Within r²SCAN+rVV10, the 180° DW on (010) in o-HfO₂ (Pca21) (with the tetragonal pattern reversed and the polar layers in register, which is locally Pbca, strained across the polar axis by 0% along a and -3% along b) is found to have a mean bond length dav of Hf away from the domain wall of 2.131 Å, a mean bond distance around Hf atoms at the domain wall of 2.130 Å and a mean hafnium bond length at the transition state of the moving domain wall of 2.119 Å.
the 180° DW on (100) in o-Hf₀.₅Zr₀.₅O₂ (Pca21) (with the tetragonal pattern kept and the polar layers in register, cations ordered in planes that alternate along c, at +1% biaxial strain across the polar axis) was studied in r²SCAN+rVV10, where its mean bond length dav of Hf away from the domain wall equals 2.154 Å, its mean bond length dav of Zr away from the domain wall equals 2.169 Å, its mean bond distance around Hf atoms at the domain wall equals 2.147 Å, its mean bond distance around Zr atoms at the domain wall equals 2.169 Å, its mean hafnium bond length at the transition state of the moving domain wall equals 2.182 Å and its mean zirconium bond length at the transition state of the moving domain wall equals 2.161 Å.